Computed values

DFT-r2SCAN predicts that VNb3C2P2 [P3m1] has an atomic volume of 13.0 Å3/atom.